{"formula": "C16H6F4N2O2", "sg": "P2_1/c", "case": "pressure: 2 GPa", "xc": "HISS", "calculated smallest direct gap [eV]": 1.909}
{"formula": "TiNi3SiGe", "sg": "P-6m2", "case": "pressure: 4 GPa", "xc": "vdW-DF2", "volume [Å³/atom]": 13.4}
{"formula": "CaLaGaGe", "sg": "Amm2", "xc": "PET-OMat-S (machine-learned potential)", "formation energy [eV/atom]": -0.69}
{"formula": "CaPb4S5", "sg": "I4/m", "xc": "hybrid DFT (HSE06)", "onset of strong absorption (10 per μm) [eV]": 2.333, "reflectance at 589 nm [%]": 32.49, "refractive index at 589 nm": 3.647, "extinction coefficient at 589 nm": 0.126, "refractive index at 193 nm": 1.438, "extinction coefficient at 193 nm": 1.875}
{"formula": "In3Au2P5", "sg": "P4/mmm", "xc": "MS1", "density of states within about 0.2 eV of the Fermi level [states/eV per atom]": 0.451}
{"formula": "BaCu2O3", "sg": "Cmmm", "xc": "MACE-MPA-0 (machine-learned potential)", "bulk modulus [GPa]": 84}
{"formula": "CuZnHgBSe4", "sg": "I-4", "case": "+1% uniaxial strain along [100], other dimensions held", "xc": "hybrid DFT (HSE06)", "mean electron effective mass [m_e]": 0.12}
{"formula": "TiSi", "sg": "Cmmm", "xc": "DFT (r2SCAN)", "transverse speed of sound in a polycrystal [km/s]": 3.468, "elastic Debye temperature [K]": 475.5}
{"formula": "Nb2RuIrO8", "sg": "Imm2", "case": "+1.5% biaxial strain in the (001) plane, other dimensions held", "xc": "DFT (r2SCAN)", "mean distance to the nearest neighbour [Å]": 1.988, "shortest distance from Nb to its first shell of neighbours [Å]": 1.924, "longest distance from Nb to its first shell of neighbours [Å]": 2.095}
{"formula": "Cs4HClBr2", "sg": "P2/m", "xc": "PET-OMAD-S (machine-learned potential)", "shear modulus (Hill average) [GPa]": 5.68, "Young's modulus (Hill average) [GPa]": 14.68, "Poisson's ratio (Hill average)": 0.291, "longitudinal speed of sound in a polycrystal [km/s]": 2.303, "transverse speed of sound in a polycrystal [km/s]": 1.249, "elastic Debye temperature [K]": 119.9}
{"formula": "Zr4N3", "sg": "Cmmm", "case": "(001)-plane biaxial strain: +2.4%", "xc": "DFT-PBEsol", "density of states within about 0.2 eV of the Fermi level [states/eV per atom]": 0.435, "energy relative to the unstrained cell [meV/atom]": 19.19, "mean in-plane stress, positive in tension [GPa]": 9.279}
{"formula": "Cd2BeS2Se", "sg": "Imm2", "xc": "DFT (LDA)", "remark": "doubtful: it includes the strain energy of another functional's geometry", "formation energy [eV/atom]": -0.74}